First-principles data

| compound | space group | theory | result |
|---|---|---|---|
| Tl2HfI4Br2 | C2/m | r2SCAN+SOC | hole-band spin splitting 0.00 meV; coefficient α of the SOC-induced valence-band spin splitting 0.00 eV Å; conduction-band spin splitting Δ_c 0.00 meV; k-linear conduction-band spin-splitting coefficient 0.00 eV Å |
| CaO4Rb2Sn | I-4 | r2SCAN+SOC | hole-band spin splitting 0.00 meV; conduction-band spin splitting Δ_c 0.00 meV |
| Ag3PSe4 | Pmn21 | r2SCAN+SOC | hole-band spin splitting 10 meV; conduction-band spin splitting Δ_c 0.00 meV |
| Cl6Hg2Mg | P-1 | r2SCAN+SOC | hole-band spin splitting 0.00 meV; coefficient α of the SOC-induced valence-band spin splitting 0.00 eV Å; conduction-band spin splitting Δ_c 0.00 meV; k-linear conduction-band spin-splitting coefficient 0.00 eV Å |
| α-gallium oxyhydroxide | - | r2SCAN+SOC | hole-band spin splitting 0.00 meV; coefficient α of the SOC-induced valence-band spin splitting 0.00 eV Å; conduction-band spin splitting Δ_c 0.00 meV; k-linear conduction-band spin-splitting coefficient 0.00 eV Å |
| PoRb3Se3Ta | R3m | r2SCAN+SOC | hole-band spin splitting 0.00 meV; conduction-band spin splitting Δ_c 5 meV; k-linear conduction-band spin-splitting coefficient 0.10 eV Å |
| Ag2MgSnS4 | I-4 | r2SCAN+SOC | hole-band spin splitting 2 meV; coefficient α of the SOC-induced valence-band spin splitting 0.07 eV Å; conduction-band spin splitting Δ_c 0.00 meV |
| Ba2InTe5Y | Cmc21 | r2SCAN+SOC | hole-band spin splitting 0.00 meV; coefficient α of the SOC-induced valence-band spin splitting 0.20 eV Å; conduction-band spin splitting Δ_c 11 meV; k-linear conduction-band spin-splitting coefficient 0.58 eV Å |
| RaPtPoO6 | P312 | r2SCAN+SOC | hole-band spin splitting 250 meV; conduction-band spin splitting Δ_c 9 meV; k-linear conduction-band spin-splitting coefficient 0.17 eV Å |
| C18H10Cl2 | P-1 | r2SCAN+SOC | hole-band spin splitting 0.00 meV; coefficient α of the SOC-induced valence-band spin splitting 0.00 eV Å; conduction-band spin splitting Δ_c 0.00 meV; k-linear conduction-band spin-splitting coefficient 0.00 eV Å |
| C5H6F6O2 | P1 | r2SCAN+SOC | hole-band spin splitting 0.00 meV; conduction-band spin splitting Δ_c 0.00 meV |
| CaCl8HfLi2 | P-1 | r2SCAN+SOC | hole-band spin splitting 0.00 meV; coefficient α of the SOC-induced valence-band spin splitting 0.00 eV Å; conduction-band spin splitting Δ_c 0.00 meV; k-linear conduction-band spin-splitting coefficient 0.00 eV Å |